Computed values

With r2SCAN+rVV10, we obtain for MoSeTe (R3m, no. 160) an average electron effective mass of 0.60 m_e.